FePtPdNi in Cmmm, orthorhombic; LAK; calculated band gap 0.0 eV
ordered Sn0.125Ge0.75Si0.125 in P3m1, trigonal; GFN1-xTB (tight binding); average volume per atom 25 Å^3/atom
NbW2 in I4/mmm, tetragonal, -0.8% biaxial strain in the (001) plane; DFT (PBE); lowest q = 0 optical phonon frequency ν_opt (minus sign if imaginary) 157.0 1/cm
PbCdO2 in P4/mmm, tetragonal; rVV10; average volume per atom 16 Å^3/atom
Cd3Mg3S5Se in Cm, monoclinic; PET-OMat-S (machine-learned potential) (remark: without LO-TO splitting); highest-frequency Γ mode without LO–TO splitting 348 1/cm
K2AgF4 (potassium tetrafluoroargentate(II)) in I4/mmm, tetragonal, -0.75% biaxial strain in the (110) plane; DFT (PBEsol); electronic density of states near the Fermi level (within about 0.2 eV) 0.402 states/eV per atom; strain energy 0.353 meV atom⁻¹; average of the two in-plane principal stresses (tension taken as positive) -0.317 GPa
ordered MgSn0.5Si0.5N2 in C2, monoclinic, +1.2% biaxial strain in the (001) plane; PBE0@PBE; calculated band gap 4.0 eV
WMoS4, sheet, +1.6% uniaxial strain along a shortest lattice vector; revPBE; calculated band gap 1.5 eV
ordered In0.5Al0.5N in R3m, rhombohedral; DFT-LDA; hole effective mass (harmonic mean over directions) 0.344 m0
ordered In0.5Ga0.5As0.5Sb0.5 in Pmm2, orthorhombic; DFT (PBE); ΔE_f -0.2 eV per atom
CoPdNi2Ge4 in Pm, monoclinic, -1.2% biaxial strain in the (001) plane; PET-OMat-S (machine-learned potential); strain energy 2.416 meV atom⁻¹; average of the two in-plane principal stresses (tension taken as positive) -2.283 GPa
ordered Al0.5Ga0.5As in Pmn21, orthorhombic; revTPSS; calculated band gap 1.2 eV